We ran HSE on the point defect Mo_{U} in perovskite KO₃U (1-in-7 replacement) and found that its calculated gap between filled and empty levels is 1.593 eV, its net spin moment of the cell is 7 μB and its largest spin moment on one atom is 1.072 μB.
We ran HSE on Sb substituting for Te (next to 4 Hg) in Hg3ZnSeTe3 in R3m (1 in 12) and found that its calculated gap between filled and empty levels is 0.000 eV.
We ran DD-RSH-CAM on the neutral point defect V_{Hf} (site 2 of 2) in ordered Hf₀.₇₅Zr₀.₂₅O₂ in C2/m, no. 12 (supercell of 36 atoms) and found that its calculated gap between filled and empty levels is 4.089 eV, its net spin moment of the cell is 4 μB and its largest spin moment on one atom is 0.891 μB.
When the neutral point defect Cuᵢ in AgCr₃O₈ in P1̄, no. 2 (supercell of 36 atoms) is calculated with HSE12, the calculated gap between filled and empty levels is 1.858 eV, the net spin moment of the cell is 10 μB and the largest spin moment on one atom is 2.549 μB.
When Hg₅S₃Se₃Zn in P3m1, no. 156 is calculated with GAM, the calculated gap between filled and empty levels is 0.000 eV.
When the neutral point defect V_{S} in ordered In₀.₇₅Ga₀.₂₅Te₀.₇₅S₀.₂₅ in Cm, no. 8 (supercell of 32 atoms) is calculated with DFT-LDA, the calculated gap between filled and empty levels is 0.000 eV.
When the point defect Ge_{Sb} (site 3 of 3) in AlAsGa₆Sb₆ in Imm2, no. 44 (1-in-12 replacement) is calculated with GGA-PBEsol, the calculated gap between filled and empty levels is 0.000 eV.
We ran r²SCAN on As substituting for Zn in chalcopyrite ZnSnP2 in I-42d (1 in 8) and found that its calculated gap between filled and empty levels is 0.000 eV.
We ran DD-r2SCANH on a neutral Sr-on-Ti antisite in tetragonal SrTiO3 in I4/mcm (40-atom cell) and found that its calculated gap between filled and empty levels is 2.727 eV, its net spin moment of the cell is 2 μB and its largest spin moment on one atom is 0.479 μB.
We ran GGA-PBEsol on the point defect Na_{Ge} (site 1 of 3) in triclinic CaGe₂O₅ (1-in-8 replacement) and found that its calculated gap between filled and empty levels is 0.182 eV.
When the point defect Ta_{Ru} in CoO₆RuSr₃ in R3̄c, no. 167 (1-in-4 replacement) is calculated with GGA-PBEsol (remark: doubtful: the run may have ended in a false, metastable or unconverged electronic or spin state), the calculated gap between filled and empty levels is 0.037 eV.
When a neutral Hg vacancy (site 1 of 4) in Hg7STe6 in I-4m2 (28-atom cell) is calculated with HSE (remark: doubtful: the moment doesn't fit the electron count, so bands are partly filled on this k-mesh), the calculated gap between filled and empty levels is 0.000 eV, the net spin moment of the cell is 0.741 μB and the largest spin moment on one atom is 0.218 μB.
When B at the Zn position (site 1 of 2) in β-ZnP2 in No. 14 (1 of 8 replaced) is calculated with mTASK, the calculated gap between filled and empty levels is 0.000 eV.
We ran LAK on the point defect N_{O} (5-fold site) in Al₂O₇Rb₂Sb₂ in P3̄m1, no. 164 (1-in-14 replacement) and found that its calculated gap between filled and empty levels is 1.345 eV.
We ran GGA-PBEsol on the point defect N_{O} (site 1 of 3) in iron(II) selenate in Pmn2₁, no. 31 (x_N = 3.12%) (remark: not the ground state) and found that its calculated gap between filled and empty levels is 0.000 eV.
We ran GGA-PBEsol on the point defect Si_{As} (site 3 of 3) in ordered InAs₀.₈₇₅Sb₀.₁₂₅ in R3, no. 146 (1-in-14 replacement) and found that its calculated gap between filled and empty levels is 0.000 eV.
We ran HSE on Cd substituting for Na (6-fold site) in Na2AuSn3 in P63/mmc (1 in 8) and found that its calculated gap between filled and empty levels is 0.000 eV.
When the point defect Au_{Y} in 2H delafossite CuO₂Y (1-in-8 replacement) is calculated with HSEsol, the calculated gap between filled and empty levels is 1.850 eV.
When the point defect Si_{Tl} in AuS₂Tl in P4/mbm, no. 127 (1-in-8 replacement) is calculated with r²SCAN, the calculated gap between filled and empty levels is 0.000 eV.
We ran DD-PBE0 on Nb substituting for Sn (site 2 of 3) in HfSn3S8 in Pm (1 in 6) (remark: doubtful: a missing or small moment may come from starting with too little spin, or none) and found that its calculated gap between filled and empty levels is 0.000 eV, its net spin moment of the cell is 0.000 μB and its largest spin moment on one atom is 0.000 μB.
We ran rVV10 on the neutral point defect S_{Au} in AuHS in Aem2, no. 39 (supercell of 48 atoms) and found that its calculated gap between filled and empty levels is 0.000 eV.
We ran GW (G₀W₀@r2SCAN) on the neutral point defect Cᵢ in silica in P1, no. 1 (supercell of 24 atoms) and found that its calculated gap between filled and empty levels is 5.669 eV.
When the neutral point defect Co_{Sr} in melilite CoGe₂O₇Sr₂ (supercell of 48 atoms) is calculated with optPBE-vdW, the calculated gap between filled and empty levels is 0.000 eV.
When the point defect Sb_{S} (site 1 of 2) in ordered CdS₀.₅Se₀.₅ in I2₁2₁2₁, no. 24 (1-in-8 replacement) is calculated with HSE, the calculated gap between filled and empty levels is 0.000 eV.
We ran M08-SO on the point defect Na_{Mg} in wolframite-type magnesium tungstate (1-in-4 replacement) and found that its calculated gap between filled and empty levels is 3.963 eV, its net spin moment of the cell is 1 μB and its largest spin moment on one atom is 0.423 μB.
When BaCuBi in P63/mmc is calculated with PBEsol+D3(BJ), the calculated gap between filled and empty levels is 0.000 eV.
We ran DFT-LDA on the point defect P_{As} (next to 3 Al and 1 In) in ordered In₀.₅Al₀.₅As₀.₂₅Sb₀.₇₅ in Cm, no. 8 (1-in-6 replacement) and found that its calculated gap between filled and empty levels is 0.000 eV.
We ran GGA-PBEsol on the point defect In_{Zn} in As₃NSn₂Zn₂ in C2, no. 5 (1-in-8 replacement) and found that its calculated gap between filled and empty levels is 0.000 eV.
When the neutral point defect Cdᵢ in Cd₂OS in Pnma, no. 62 (supercell of 32 atoms) is calculated with BEEF-vdW, the calculated gap between filled and empty levels is 0.109 eV.
When vanadium replacing Cu in chalcostibite copper antimony disulfide (1-in-8 replacement) is calculated with N12, the calculated gap between filled and empty levels is 0.000 eV.
We ran rVV10 on Sb substituting for S in PdPS in Pbcn (1 in 16) and found that its calculated gap between filled and empty levels is 0.000 eV.
When the neutral point defect V_{Al} (site 1 of 2) in AlIn₂N₃ in P3m1, no. 156 (supercell of 36 atoms) is calculated with r²SCAN, the calculated gap between filled and empty levels is 0.000 eV.